Mn on the Ni site at the Σ3 (111)[1-10] symmetric tilt grain boundary of CsCl-type NiAl, 1.76 solute atoms per nm²
functional: DFT-r2SCAN
remark: not checked against measurements
E_seg at the most stable site vs. the same site type in bulk NiAl (negative if bound): -0.41 eV